Calculated properties

| crystal | symmetry | system | functional | remark | result |
|---|---|---|---|---|---|
| scheelite-type RbReO₄ | - | biaxial ε∥ = +3%, (100) plane | DFT-PBEsol | - | lowest optical phonon at the zone centre (negative if imaginary) 38.58 cm⁻¹; mean electronic relative permittivity 2.616; long-wavelength refractive index (mean over directions) 1.617 |
| Ta3Os | Pm-3n | +1.5% uniaxial strain along [110] | DFT-r2SCAN | - | density of states within about 0.2 eV of the Fermi level 0.563 states/eV per atom; energy relative to the unstrained cell 3.165 meV/atom; uniaxial stress, positive in tension 3.927 GPa |
| Ba3ZnSe4 | R-3c | - | evGW@r2SCAN | - | calculated band gap 3.13 eV |
| tetragonal Mg₄Pd₃In | #123 | - | optB88-vdW | - | calculated band gap 0.00 eV |
| tetragonal TaNbPd₃ | #99 | - | OFR2 | - | density of states within about 0.2 eV of the Fermi level 0.662 states/eV per atom |
| trigonal ScNb₃C₂P₂ | #156 | - | MACE-MPA-0 (machine-learned potential) | - | lowest optical phonon at the zone centre (negative if imaginary) 101.5 cm⁻¹ |
| C2H6O6 | P21/c | at 3 GPa | r2SCAN+D3(BJ) | doubtful | hole mass (harmonic mean over directions) 1.516 m_e |
| InSc2Al4N7 | R3m | - | PET-MAD-S 1.6 (machine-learned potential) | - | formation energy -1.39 eV/atom |
| trigonal InGa₃P₂As₂ | #156 | - | r2SCAN+D3(BJ) | - | calculated band gap 1.05 eV |
| stannite-type CuMn2InSe4 | I-42m | -0.5% uniaxial strain along [110] | LC-ωPBE | - | magnetic moment 0.00 μB/atom |
| PbAl2SnO6 | Amm2 | - | DFT-PBEsol | - | volume 11.3 Å³/atom |
| tetragonal IrCo₂Pt₂ | #85 | - | MACE-MPA-0 (machine-learned potential) | - | bulk modulus 257 GPa |
| BiTe | F-43m | - | DFT (LDA) | - | energy relative to the rocksalt structure 360.4 meV/atom |
| trigonal Fe₂Co₃Pt | #164 | - | EAM (force field) | - | volume 11.4 Å³/atom |
| rhombohedral La₂PdAgO₆ | #148 | - | DFT-r2SCAN | - | volume 13.3 Å³/atom |
| tetragonal Ca₂Pd₃AgGa₄ | #115 | (001) biaxial strain, ε∥ = +1%, ε⊥ = 0 | PET-OMAD-S (machine-learned potential) | - | energy relative to the unstrained cell 1.921 meV/atom; mean in-plane stress, positive in tension 1.601 GPa |